Computed values

Bi1 Ge2 Sb1 Se5 (space group R3m) (under biaxial strain of +1% in the (0001) plane, other dimensions fixed) was studied in rev-vdW-DF2, where its nearest-neighbor distance averaged over all atoms equals 2.779 Å, its minimum first-shell distance around Sb equals 2.839 Å and its maximum first-shell bond length around antimony equals 2.977 Å.
Within rev-vdW-DF2, ordered W$_{0.5}$Mo$_{0.5}$O$_{3}$ (space group P2$_{1}$/m) (-2.4% axial strain along [010] at fixed cross-section) is found to have a nearest-neighbor distance averaged over all atoms of 1.780 Å, a minimum first-shell distance around W of 1.708 Å and a maximum first-shell bond length around tungsten of 2.043 Å.
Within DFT (PBEsol), Co1 Cu1 Pt1 (space group P3m1) (lattice parameters set to CoNiCu values) is found to have a nearest-neighbor distance averaged over all atoms of 2.396 Å and an average nearest-neighbor distance at the 12-coordinate Pt site of 2.502 Å.
Within DFT (PBEsol), dhcp gold (remark: doubtful) is found to have a nearest-neighbor distance averaged over all atoms of 2.868 Å and an average nearest-neighbor distance at the 12-coordinate Au site of 2.886 Å.
Ge2SiN4 (space group Cc) (-4.5% biaxial strain in the (010) plane, other dimensions held) was studied in DFT (PBEsol), where its nearest-neighbor distance averaged over all atoms equals 1.751 Å, its minimum first-shell distance around Si equals 1.712 Å and its maximum first-shell bond length around silicon equals 1.736 Å.
Ge2 Pb1 Sn1 (space group Pmm2) (sheared by +1.5% between the [010] and [100] axes) was studied in DFT (PBEsol), where its nearest-neighbor distance averaged over all atoms equals 2.616 Å, its minimum first-shell distance around Pb equals 2.721 Å and its maximum first-shell bond length around lead equals 2.867 Å.
Within DFT (PBE), Cd2 Mg5 O7 (space group I4/mmm) (under biaxial strain of +3% in the (001) plane, other dimensions fixed) is found to have a nearest-neighbor distance averaged over all atoms of 2.136 Å, a minimum first-shell distance around Cd of 2.300 Å and a maximum first-shell bond length around cadmium of 2.353 Å.
lutetium pyrosilicate (space group Fd$\bar{3}$m) (+1% axial strain along [110] at fixed cross-section) was studied in r2SCAN meta-GGA, where its nearest-neighbor distance averaged over all atoms equals 1.886 Å, its minimum first-shell distance around Si equals 1.814 Å and its maximum first-shell bond length around silicon equals 1.832 Å.
Within DFT (PBEsol), I6 Pt1 Rb1 Tl1 (space group F$\bar{4}$3m) (lattice parameters set to RbKPtI$_{6}$ values) is found to have a nearest-neighbor distance averaged over all atoms of 2.947 Å and an average nearest-neighbor distance at the 12-coordinate Tl site of 3.927 Å.
β-iron tetraphosphide (under biaxial strain of -4.5% in the (001) plane, other dimensions fixed) was studied in DFT (PBEsol), where its nearest-neighbor distance averaged over all atoms equals 2.099 Å, its minimum first-shell distance around Fe equals 2.075 Å and its maximum first-shell bond length around iron equals 2.262 Å.
Within DFT-LDA, Cr1 O6 W1 (space group P6/mmm) (lattice parameters set to WMoO$_{6}$ values) (remark: doubtful) is found to have a nearest-neighbor distance averaged over all atoms of 1.870 Å and an average nearest-neighbor distance at the 6-coordinate Cr site of 1.864 Å.
Within DFT (PBEsol), Ga1 O3 Sc1 (space group R3c) (lattice parameters set to InGaO$_{3}$ values) is found to have a nearest-neighbor distance averaged over all atoms of 1.984 Å and an average nearest-neighbor distance at the 6-coordinate Sc site of 2.133 Å.
B4 magnesium oxide (sheared by +4.5% between the [11$\bar{2}$0] and [1$\bar{1}$00] axes) was studied in DFT (PBEsol), where its nearest-neighbor distance averaged over all atoms equals 1.972 Å, its minimum first-shell distance around Mg equals 1.972 Å and its maximum first-shell bond length around magnesium equals 1.993 Å.
Ba1 Ga1 Li3 Te4 (space group P$\bar{4}$3m) (lattice parameters set to Li$_{3}$SrGaTe$_{4}$ values) was studied in DFT (PBEsol), where its nearest-neighbor distance averaged over all atoms equals 2.745 Å and its average nearest-neighbor distance at the 10-coordinate Ba site equals 3.183 Å.
TaSbV2O10 (space group P4) (+1.6% biaxial strain in the (001) plane, other dimensions held) was studied in DFT (PBEsol), where its nearest-neighbor distance averaged over all atoms equals 1.767 Å, its minimum first-shell distance around O equals 1.711 Å and its maximum first-shell bond length around oxygen equals 2.064 Å.
Within DFT (PBEsol), β-MgPd$_{3}$ is found to have a nearest-neighbor distance averaged over all atoms of 2.764 Å, a lattice parameter along the a axis of 3.908 Å and an average nearest-neighbor distance at the 12-coordinate Pd site of 2.764 Å.
Within DFT (PBEsol), Ag5CuSn2 (space group Pm) (+3.38% shear strain between [001] and [010]) is found to have a nearest-neighbor distance averaged over all atoms of 2.834 Å, a minimum first-shell distance around Sn of 2.810 Å and a maximum first-shell bond length around tin of 3.018 Å.
HfZrO4 (space group P-4m2) (+1.6% biaxial strain in the (110) plane, other dimensions held) was studied in DFT (PBEsol), where its nearest-neighbor distance averaged over all atoms equals 2.069 Å, its minimum first-shell distance around Hf equals 2.063 Å and its maximum first-shell bond length around hafnium equals 2.063 Å.
Within DFT (PBEsol), Bi2 Cl1 La1 O4 (space group P4/mmm) (lattice parameters set to YBi$_{2}$O$_{4}$Cl values) is found to have a nearest-neighbor distance averaged over all atoms of 2.374 Å and an average nearest-neighbor distance at the 8-coordinate La site of 2.445 Å.
Within DFT (PBE), sodium iron arsenide (space group P4/nmm) (under biaxial strain of -3% in the (001) plane, other dimensions fixed) is found to have a nearest-neighbor distance averaged over all atoms of 2.551 Å, a minimum first-shell distance around Na of 2.923 Å and a maximum first-shell bond length around sodium of 3.128 Å.
Al3 Co1 Cu1 Ni1 (space group Amm2) (sheared by +4.5% between the [100] and [001] axes) was studied in r2SCAN meta-GGA, where its nearest-neighbor distance averaged over all atoms equals 2.423 Å, its minimum first-shell distance around Ni equals 2.410 Å and its maximum first-shell bond length around nickel equals 2.568 Å.
Li3 O16 Ti8 (space group P$\bar{4}$m2) (+3% axial strain along [001] at fixed cross-section) was studied in DFT (PBEsol), where its nearest-neighbor distance averaged over all atoms equals 1.981 Å, its minimum first-shell distance around Ti equals 1.951 Å and its maximum first-shell bond length around titanium equals 2.038 Å.
lutetium nickel borocarbide (space group I4/mmm) (under biaxial strain of +3.6% in the (110) plane, other dimensions fixed) was studied in DFT (PBEsol), where its nearest-neighbor distance averaged over all atoms equals 1.868 Å, its minimum first-shell distance around C equals 1.517 Å and its maximum first-shell bond length around carbon equals 1.517 Å.
Within DFT (PBE), defect chalcopyrite CdAl$_{2}$Te$_{4}$ (space group I$\bar{4}$) (+2% axial strain along [100] at fixed cross-section) is found to have a nearest-neighbor distance averaged over all atoms of 2.699 Å, a minimum first-shell distance around Cd of 2.889 Å and a maximum first-shell bond length around cadmium of 2.890 Å.
Within DFT (PBEsol), Au1 Cu5 Sn6 (space group P$\bar{3}$m1) (under biaxial strain of +3% in the (10$\bar{1}$0) plane, other dimensions fixed) is found to have a nearest-neighbor distance averaged over all atoms of 2.660 Å, a minimum first-shell distance around Cu of 2.543 Å and a maximum first-shell bond length around copper of 2.754 Å.
Within rev-vdW-DF2, ZnSnO2 (space group P4mm) (on the lattice of CdSnO2) is found to have a nearest-neighbor distance averaged over all atoms of 2.124 Å and an average nearest-neighbor distance at the 4-coordinate Zn site of 2.068 Å.
RhCu3Al8 (space group C2) (+2.4% biaxial strain in the (001) plane, other dimensions held) was studied in DFT-LDA, where its nearest-neighbor distance averaged over all atoms equals 2.503 Å, its minimum first-shell distance around Al equals 2.542 Å and its maximum first-shell bond length around aluminum equals 3.295 Å.
Within DFT (PBE), a 2D form of Bi2 Te4 Zn1 (lattice parameters set to MnBi$_{2}$Te$_{4}$ values) is found to have a nearest-neighbor distance averaged over all atoms of 3.003 Å, a thickness excluding van der Waals radii of 10.84 Å and an average nearest-neighbor distance at the 6-coordinate Zn site of 2.933 Å.
Within DFT (PBE), Al2 Cu7 Ga2 (space group P$\bar{6}$m2) (+3% axial strain along [1$\bar{1}$00] at fixed cross-section) is found to have a nearest-neighbor distance averaged over all atoms of 2.461 Å, a minimum first-shell distance around Ga of 2.440 Å and a maximum first-shell bond length around gallium of 2.922 Å.
Mo1 Os1 Ta2 (space group Fm$\bar{3}$m) (under biaxial strain of +3% in the (001) plane, other dimensions fixed) was studied in DFT (PBE), where its nearest-neighbor distance averaged over all atoms equals 2.830 Å, its minimum first-shell distance around Mo equals 2.830 Å and its maximum first-shell bond length around molybdenum equals 2.830 Å.
Within DFT (PBEsol), Al1 O6 Pb2 Ta1 (space group P4/mmm) (sheared by +4.5% between the [001] and [110] axes) is found to have a nearest-neighbor distance averaged over all atoms of 2.077 Å, a minimum first-shell distance around Ta of 1.973 Å and a maximum first-shell bond length around tantalum of 1.985 Å.
Within PBE+D3(BJ), 2H-tungsten diselenide (space group P6$_{3}$/mmc) (under biaxial strain of -3.6% in the (0001) plane, other dimensions fixed) is found to have a nearest-neighbor distance averaged over all atoms of 2.513 Å, a minimum first-shell distance around W of 2.513 Å and a maximum first-shell bond length around tungsten of 2.513 Å.